Simulation summary

Cd4S3Te [Pmn21] by r2SCAN+D4 → electron effective mass 0.14 m_e
PtGeSi [P-62m] by PET-OMat-S (machine-learned potential) → volume 17.0 Å^3/atom
PdNiBi [P-62m] by r2SCAN → frequency of the lowest Γ-point optical mode (negative values denote imaginary frequencies) 37.13 cm^-1
LaScPt2 [Amm2] by HSE06 → transverse acoustic velocity vT in polycrystalline form 1.728 km/s, Debye temperature from elastic constants 206.6 K
ordered SrMgAuSi1.5Ge0.5 [C2] by r2SCAN → D_calc 6.195 g cm⁻³, average nearest-neighbor distance 2.669 angstrom, cell parameter a 6.155 angstrom, unit cell dimension b 10.96 angstrom, unit-cell parameter c 6.155 angstrom, β angle of the conventional unit cell 90.70 deg
ordered In0.25Ga0.75P [R3m] by LDA → formation energy per atom -0.35 eV/atom
HgZn2SeTe2 [Imm2], under uniaxial strain of +1% in the [010] direction by HSE06 (remark: without LO-TO splitting) → ω_max(Γ) 193 cm^-1
Cu2PSe4 [I-42m] by PBEsol → ρ(300 K) 106.9 micro-ohm cm